DFT results

compound	space group	system	theory	E_form [eV/atom]	measured
La3MoAs5	Pbam	-	r²SCAN+rVV10	-1.28	-
Ag3ScZrTe5	P2_1/m	-	r²SCAN+rVV10	-0.69	-
Ti7Mn8Ga	R3m	-	r²SCAN	-0.15	-
CrAuAl2	P4/mmm	-	r²SCAN	-0.22	-
BiVO4	C2/c	-	r²SCAN	-2.04	-
Y2VO5	C2/c	-	r²SCAN+U	-3.40	-
SnAsTe	P-3m1	-	r²SCAN+rVV10	-0.14	-
Fe3Co3Zn2	R-3m	-	r²SCAN	-0.07	-
TiGaSn	Cmmm	no spin	r²SCAN	-0.09	-
SrLaMnTaO6	Pc	-	HSE	-3.03	-
Mn6Pd7Al5	P-62m	-	r²SCAN	-0.56	-
Al3C2	P-3m1	-	r²SCAN	0.14	-
MnTaO4	I4_1md	-	r²SCAN	-2.67	-
Y4Mn3Ga4Al	R3m	-	r²SCAN	-0.44	-
CaIn2O2	P-3m1	-	r²SCAN	-1.73	-
CaTh2Sc	P2_1/m	-	r²SCAN	0.07	-
ErH2Cl	P6/mmm	no spin	r²SCAN+rVV10	-1.30	-
Ca4NiO5	P4/nmm	-	r²SCAN+U	-2.83	-
Y3GaO6	Ia-3	no spin	r²SCAN+U	-3.40	-
CdAl3Sb5	P222_1	-	r²SCAN+rVV10	-0.11	-
WGaSi	Pbcm	-	r²SCAN	-0.13	-
MgCoTe3	P2_1	-	r²SCAN+rVV10	-0.48	-
ScMoO2	P6_3/mmc	-	r²SCAN	-2.48	-
BiIn3Te6	R-3m	-	r²SCAN+rVV10	-0.34	-
Ba2Ni17	R-3m	-	r²SCAN	0.11	-
LaMnSiB3	I4/mmm	-	r²SCAN	-0.60	-
CaZnSe2	Pnma	-	r²SCAN	-1.45	-
HgReO3	P4mm	-	r²SCAN+rVV10	-1.40	-
rock-salt cadmium sulfide	-	-	r²SCAN+rVV10	-0.75	CdS (P63mc): formation enthalpy = -144 kJ/mol (298 K)
GaZr2MoN5	I-4m2	-	r²SCAN	-0.97	-
Ru2Cu3	P-3m1	-	r²SCAN	0.05	-
Sb4As2Te3	R-3m	-	r²SCAN+D4	-0.02	-